First-principles data

- MnAl12 in Im-3, #204, Pb atom occupying a Mn lattice site, substitution level 1/4: r2SCAN density of states within about 0.4 eV of the Fermi energy 0.354 states/eV per atom
- SrTaIr2Al in I-4m2, #119, neutral Al-on-Ir antisite defect, 25-atom host supercell: HSE06 density of states within about 0.4 eV of the Fermi energy 0.527 states/eV per atom
- CoPt3 in Pmmm, Ir substituting for Co, 1 in 8: r2SCAN density of states within about 0.4 eV of the Fermi energy 1.002 states/eV per atom, degree of spin polarisation around EF -19.27 %, total magnetization of the cell 22.36 Bohr magnetons, largest single-site spin moment (m_max) 2.288 Bohr magnetons
- 1T-VSe2: r²SCAN+D3(BJ) density of states within about 0.4 eV of the Fermi energy 0.589 states/eV per atom, degree of spin polarisation around EF 79.22 %, largest single-site spin moment (m_max) 1.370 Bohr magnetons
- Ti6FeGe2 in P-62m, #189: LDA density of states within about 0.4 eV of the Fermi energy 1.065 states/eV per atom
- CaIrRu in Imma, #74: r2SCAN density of states within about 0.4 eV of the Fermi energy 1.096 states/eV per atom, G_VRH 45.73 GPa, Young's modulus (Voigt–Reuss–Hill average) 125.6 GPa, VRH Poisson's ratio 0.373, speed of sound (longitudinal, polycrystalline) 4.657 km s⁻¹, aggregate shear-wave velocity VS 2.092 km s⁻¹
- 1T-TiSe2, Ge atom occupying a Ti lattice site, substitution level 1/9: r²SCAN+rVV10 density of states within about 0.4 eV of the Fermi energy 0.266 states/eV per atom
- IrRh2Ni5 in I4/mmm, #139: PBEsol density of states within about 0.4 eV of the Fermi energy 1.650 states/eV per atom, degree of spin polarisation around EF -17.77 %, largest single-site spin moment (m_max) 0.750 Bohr magnetons
- Nb4Rh4AsP3 in Pm, #6: optB86b-vdW density of states within about 0.4 eV of the Fermi energy 0.634 states/eV per atom
- ZrPd2Si2 in I4/mmm, #139, neutral Si vacancy defect, 25-atom host supercell: MS-PBEl density of states within about 0.4 eV of the Fermi energy 0.527 states/eV per atom
- Pd3NiSi4 in Pm, #6, Ga atom occupying a Si lattice site (site 2 of 4), substitution level 1/16: MS1 density of states within about 0.4 eV of the Fermi energy 0.273 states/eV per atom
- ZnV2O4 in Fd-3m, Cu substituting for V, 1 in 8: r2SCAN (remark: not the ground state) density of states within about 0.4 eV of the Fermi energy 0.356 states/eV per atom, degree of spin polarisation around EF 99.87 %, total magnetization of the cell 12 Bohr magnetons, largest single-site spin moment (m_max) 1.786 Bohr magnetons
- Mg12In3Bi in P4/mmm, #123, Zn atom occupying a Mg lattice site (site 1 of 5), substitution level 1/24: BEEF-vdW (remark: doubtful) density of states within about 0.4 eV of the Fermi energy 0.383 states/eV per atom
- ZrPtPd2 in P4/mmm, #123, Na atom occupying a Zr lattice site, substitution level 1/8: r²SCAN+SOC (remark: doubtful: the average over energy may be far from the value at the Fermi level itself, and can even change the other way) density of states within about 0.4 eV of the Fermi energy 0.314 states/eV per atom
- Zr2NiAl8 in P4/mmm, #123, Mn atom occupying a Ni lattice site, substitution level 1/4: HISS density of states within about 0.4 eV of the Fermi energy 0.288 states/eV per atom
- Nb4WC2N3 in P3m1, #156: HSE06 density of states within about 0.4 eV of the Fermi energy 0.228 states/eV per atom
- FeIr3 in Pm-3m, #221, Pb atom occupying a Fe lattice site, substitution level 1/8: r2SCAN density of states within about 0.4 eV of the Fermi energy 0.889 states/eV per atom, degree of spin polarisation around EF 21.83 %, total magnetization of the cell 25.36 Bohr magnetons, largest single-site spin moment (m_max) 3.303 Bohr magnetons
- In3AsSb2 in P1, neutral As vacancy, 36-atom cell: r2SCAN (remark: doubtful: a label or description may not fit the structure that was computed) density of states within about 0.4 eV of the Fermi energy 0.378 states/eV per atom
- Cu9SbAs2S12 in I-42m, #121, Ge atom occupying an As lattice site, substitution level 1/4: LDA density of states within about 0.4 eV of the Fermi energy 0.313 states/eV per atom
- TaNbW2Se8 in P3m1, Mo substituting for W (site 2 of 2), 1 in 8: r²SCAN+rVV10 (remark: doubtful: the cells may differ in a second way, such as a distortion that only some of them made, so their differences needn't come from the stated change) density of states within about 0.4 eV of the Fermi energy 0.353 states/eV per atom
- Sc2CrPt9 in P4/mmm, #123: r2SCAN density of states within about 0.4 eV of the Fermi energy 0.792 states/eV per atom, degree of spin polarisation around EF 26.26 %, largest single-site spin moment (m_max) 3.315 Bohr magnetons
- Ag2Cu in P-3m1, #164, Ni atom occupying an Ag lattice site (site 2 of 3), substitution level 1/24: BEEF-vdW density of states within about 0.4 eV of the Fermi energy 0.304 states/eV per atom
- Mo3Cr in Pm-3n, neutral Mo-on-Cr antisite, 32-atom cell: PBEsol density of states within about 0.4 eV of the Fermi energy 0.758 states/eV per atom
- LaScCu4 in P6/mmm, #191, neutral Sc-on-La antisite defect, 24-atom host supercell: PBEsol density of states within about 0.4 eV of the Fermi energy 0.721 states/eV per atom
- La4Pd2Ag5 in P-1, neutral Ag vacancy (site 3 of 3), 33-atom cell: rev-vdW-DF2 density of states within about 0.4 eV of the Fermi energy 0.697 states/eV per atom
- RhCoPd2As2 in P-4m2: r2SCAN density of states within about 0.4 eV of the Fermi energy 0.243 states/eV per atom
- YSc3Ge8 in C222, #21: PBEsol density of states within about 0.4 eV of the Fermi energy 0.406 states/eV per atom
- Mg4ZnIn5 in P-1, #2, neutral In vacancy defect (next to 4 In, 7 Mg and 1 Zn), 30-atom host supercell: r2SCAN density of states within about 0.4 eV of the Fermi energy 0.365 states/eV per atom
- ScIr2Ga7 in Fmmm: PBEsol density of states within about 0.4 eV of the Fermi energy 0.423 states/eV per atom
- BaNiSi in Cmce: BEEF-vdW density of states within about 0.4 eV of the Fermi energy 0.681 states/eV per atom
- NdRhSi3 in I4mm, #107, Ge atom occupying a Si lattice site (4-fold site), 16.7% Ge-doped: LDA+U+SOC density of states within about 0.4 eV of the Fermi energy 0.319 states/eV per atom, total magnetization of the cell 5.954 Bohr magnetons, largest single-site spin moment (m_max) 2.819 Bohr magnetons, largest orbital moment magnitude on any atom 3.138 Bohr magnetons
- Y2Pt4AgAl3 in P-4m2, #115: SCAN+rVV10 density of states within about 0.4 eV of the Fermi energy 0.425 states/eV per atom